DFT results

1. trigonal BiZnInF6 (P312): r2SCAN ΔEf -2.32 eV atom⁻¹
2. triclinic C12H15N3O (P-1): r2SCAN+rVV10 ΔEf -0.13 eV atom⁻¹
3. tetragonal SrAg2Sb2 (I4/mmm): r2SCAN+rVV10 ΔEf -0.46 eV atom⁻¹
4. BaPuO4 (Pbcm): r2SCAN ΔEf -3.02 eV atom⁻¹
5. hexagonal Laves phase MoBe2: r2SCAN ΔEf -0.33 eV atom⁻¹
6. cubic Cs2AsBrCl6 (Fm-3m): r2SCAN+rVV10 ΔEf -1.34 eV atom⁻¹
7. Zr8Pd3Au (P4/mmm): r2SCAN ΔEf -0.48 eV atom⁻¹
8. tetragonal Y3Ni2Ru (P4/mmm): r2SCAN ΔEf -0.34 eV atom⁻¹
9. Ba3Sr3As2P4 (P-62m): r2SCAN+rVV10 ΔEf -1.27 eV atom⁻¹
10. hexagonal Sc3PtAuIn3 (P-6): r2SCAN ΔEf -0.84 eV atom⁻¹
11. tetragonal Sc4IrAg3 (P4/mmm): r2SCAN ΔEf -0.48 eV atom⁻¹
12. tetragonal Sr8SnBi5 (I-4): r2SCAN+rVV10 ΔEf -1.02 eV atom⁻¹
13. monoclinic RbHgCl3 (C2/m): r2SCAN+rVV10 ΔEf -1.43 eV atom⁻¹
14. monoclinic LiIn2CrBr6 (P21/c): r2SCAN+U+rVV10 ΔEf -1.01 eV atom⁻¹
15. triclinic C13H9ClN2O4 (P-1): r2SCAN+rVV10 ΔEf -0.30 eV atom⁻¹
16. Cs3Ac3PuS8 (R-3m): r2SCAN+rVV10 ΔEf -2.09 eV atom⁻¹
17. tetragonal GdYZr2Sb2 (I4mm): r2SCAN+rVV10 ΔEf -0.95 eV atom⁻¹
18. Ca2Ni7P4 (Pmn21): r2SCAN ΔEf -0.79 eV atom⁻¹
19. orthorhombic LaY2Co (Cmcm): r2SCAN ΔEf 0.00 eV atom⁻¹
20. tetragonal CuAmOSe (P4/nmm): r2SCAN ΔEf -1.86 eV atom⁻¹
21. orthorhombic ScCuGa2 (Cmcm): r2SCAN ΔEf -0.47 eV atom⁻¹
22. tetragonal Mg4Ir2Au (I4/mmm): r2SCAN ΔEf -0.39 eV atom⁻¹
23. Rb3Sm(BO3)2 (P-3m1): r2SCAN ΔEf -2.63 eV atom⁻¹
24. tetragonal Rb2KCu2Cl7 (I4/mmm): r2SCAN+U+rVV10 ΔEf -1.49 eV atom⁻¹
25. orthorhombic Sr3Pd2Ge3 (Cmcm): r2SCAN ΔEf -0.68 eV atom⁻¹
26. hexagonal lanthanum magnesium hexaluminate (P63mc): r2SCAN ΔEf -3.35 eV atom⁻¹
27. Cr2F7 (Imma): r2SCAN+U ΔEf -2.78 eV atom⁻¹
28. orthorhombic La3Pd3Pt (Imm2): r2SCAN ΔEf -0.93 eV atom⁻¹
29. tetragonal La2Cu4GaSn3 (P-4m2): r2SCAN ΔEf -0.51 eV atom⁻¹
30. hexagonal Zr2S (P63/mmc): r2SCAN ΔEf -1.23 eV atom⁻¹
31. Pb5Ge3O11 (P3): r2SCAN ΔEf -1.57 eV atom⁻¹
32. trigonal TlNiIO6 (P312): r2SCAN ΔEf -0.66 eV atom⁻¹